Calculated properties

When a Hg<sub>Zn</sub> center in ZnGa<sub>2</sub>SSe<sub>3</sub> (space group P1) (sublattice concentration 1/5) is calculated with PET-OMat-S (machine-learned potential), the substitution energy is 1.12 eV.
When BaCuCrTeS2 (space group P21/m) is calculated with r2SCAN+rVV10, the net magnetic moment is 0.50 μB/atom.
When a (11-20)-oriented surface of zirconium(IV) nitride (space group R-3m) (6.8 Å thick layer) is calculated with HSE06, the ionization energy is 4.25 eV.
When a (11-20)-oriented surface of Ga<sub>3</sub>AlAs<sub>3</sub>Sb (space group R3m) (8.2 Å thick layer) is calculated with HSEsol, the ionization energy is 5.35 eV.
When a (11-20)-oriented surface of hafnium nitride (space group P6<sub>3</sub>/mmc) (6.3 Å thick layer) is calculated with r²SCAN, the mean distance to the nearest neighbour is 2.114 Å, the distance between the film's outermost nuclei is 4.676 Å and the shortest distance between two atoms is 2.057 Å.
When V<sub>2</sub>W<sub>2</sub>B<sub>3</sub>C (space group Cm) is calculated with PET-OMAD-S (machine-learned potential), the bulk modulus is 309 GPa.
We ran HSE06 on NaAgGaBO<sub>4</sub> (space group I-4) and found that its volume is 11.0 Å³/atom.
We ran BEEF-vdW on the (100) surface of TiCo5 (space group Cmmm) (3.5 Å film) (remark: doubtful: it includes the strain energy of another functional's geometry) and found that its surface energy is 2.41 J/m2.
When CoPtNi2 (space group I4/mmm) is calculated with GGA-PBEsol, the density of states within about 0.2 eV of the Fermi level is 1.304 states/eV per atom, the mean Fermi velocity is 2.693 10⁵ m/s, the spin polarisation near the Fermi level is -67.90 %, the shear modulus (Hill average) is 106.7 GPa, the Young's modulus (Hill average) is 278.8 GPa and the elastic constant C11 is 329.1 GPa.
When TiNbVSn (space group F-43m) is calculated with GGA-PBEsol, the formation energy is -0.20 eV/atom.
We ran SevenNet-0 (machine-learned potential) on CuAgIrBr<sub>6</sub> (space group R3) (remark: doubtful: it includes the strain energy of another functional's geometry) and found that its formation energy is -0.40 eV/atom.
When a La<sub>Ba</sub> center in BaIrCu (space group C2/m) (sublattice concentration 1/12) is calculated with r²SCAN, the density of states within about 0.4 eV of the Fermi level is 0.458 states/eV per atom.
We ran HSE03 on Pd<sub>3</sub>Se<sub>2</sub> (space group R3) and found that its density of states within about 0.4 eV of the Fermi level is 0.317 states/eV per atom.
When a Cl<sub>S</sub> center in Cd<sub>4</sub>SSe<sub>3</sub> (space group Pmm2) (sublattice concentration 1/4) is calculated with HSE06 (remark: doubtful: it includes the strain energy of another functional's geometry), the substitution energy is 0.74 eV.
When a Co<sub>Cr</sub> center (12-fold site) in chromium (space group Pm-3n) (sublattice concentration 1/32) is calculated with r²SCAN, the lattice constant a is 4.501 Å, the mean distance from the doped site to its 12 nearest neighbours is 2.510 Å and the change in volume per atom is -0.520 %.
We ran SevenNet-l3i5 (machine-learned potential) on a (010)-oriented surface of Mn<sub>2</sub>TiS<sub>4</sub> (space group C2/m) (6.6 Å thick layer) and found that its surface energy is 0.30 J/m2.
We ran PET-MAD-S 1.6 (machine-learned potential) on a Cl<sub>Se</sub> center (site 2 of 5) in Cd<sub>5</sub>ZnSe<sub>5</sub>Te (space group P1) (sublattice concentration 1/10) and found that its substitution energy is 0.04 eV.
When SrTeH<sub>2</sub>F<sub>4</sub> (space group P-1) is calculated with SevenNet-0 (machine-learned potential) (remark: doubtful), the volume is 22.8 Å³/atom.
When the (100) surface of CsRbBr2F2 (space group I4mm) (4.2 Å film) is calculated with r²SCAN, the ionization energy is 5.20 eV.
When Ag<sub>3</sub>Te<sub>2</sub> (space group P-42<sub>1</sub>m) is calculated with PET-OMAD-S (machine-learned potential), the shear modulus (Hill average) is 13.53 GPa, the Young's modulus (Hill average) is 37.40 GPa, the elastic constant C11 is 68.52 GPa, the elastic constant C12 is 37.37 GPa, the elastic constant C13 is 47.75 GPa and the elastic constant C33 is 81.34 GPa.
When a Sc<sub>Ba</sub> center (12-fold site) in Ba<sub>2</sub>Nb<sub>2</sub>O<sub>7</sub> (space group P2<sub>1</sub>) (sublattice concentration 1/8) is calculated with r²SCAN (remark: doubtful: the result may have an error that comes from the set-up or the analysis), the mean distance from the doped site to its 12 nearest neighbours is 2.721 Å.
When a (100)-oriented surface of SrYSe<sub>2</sub>F (space group P4/nmm) (6.1 Å thick layer) is calculated with r²SCAN, the work function is 4.93 eV.
We ran optB88-vdW on a (001)-oriented surface of FeCo<sub>3</sub>Ge (space group Cmcm) (4.0 Å thick layer) (remark: doubtful) and found that its spin polarisation near the Fermi level is -54.03 %.
We ran GGA-PBEsol on MnCo (space group Pmma) and found that its lattice constant a is 3.882 Å, its lattice constant b is 2.413 Å, its lattice constant c is 4.269 Å, its density is 9.460 g/cm³, its mean distance to the nearest neighbour is 2.391 Å and its shortest distance between two atoms is 2.389 Å.